When monoclinic HfS2Se [Pm, #6] is calculated with r²SCAN with spin-orbit coupling, the r²SCAN single-axis weight of the spin polarisation at the bottom of the conduction band is 94 %, the spin splitting at the bottom of the conduction band with the r2SCAN meta-GGA is 4 meV, the r2SCAN share of the spin texture along one axis near the VBM is 99 %, the r²SCAN spin-splitting energy ΔE at the VBM is 62 meV and the α_R (CBM, r2SCAN) is 0.36 eV Å. When Cu2HgI4 [I-4] is calculated with r²SCAN with spin-orbit coupling, the r²SCAN single-axis weight of the spin polarisation at the bottom of the conduction band is 50 %, the overall proportion of CBM spin polarization along one axis from r2SCAN is 50 % and the valley splitting energy at the top of the valence band with the r2SCAN meta-GGA is 0.000 meV. When NaInSnTe4 [I-4] is calculated with r²SCAN with spin-orbit coupling, the r²SCAN single-axis weight of the spin polarisation at the bottom of the conduction band is 50 %, the spin splitting at the bottom of the conduction band with the r2SCAN meta-GGA is 3 meV, the r2SCAN share of the spin texture along one axis near the VBM is 50 %, the r²SCAN spin-splitting energy ΔE at the VBM is 119 meV and the r²SCAN valence-band split-off gap Δ_so is 0.779 eV. We ran r²SCAN with spin-orbit coupling on BiInSe2S [R3m] and found that its r²SCAN single-axis weight of the spin polarisation at the bottom of the conduction band is 50 %, its spin splitting at the bottom of the conduction band with the r2SCAN meta-GGA is 150 meV, its r²SCAN spin-splitting energy ΔE at the VBM is 83 meV, its linear-in-k spin-splitting parameter of the conduction band edge from r²SCAN is 1.40 eV Å and its valley splitting energy at the top of the valence band with the r2SCAN meta-GGA is 0.000 meV.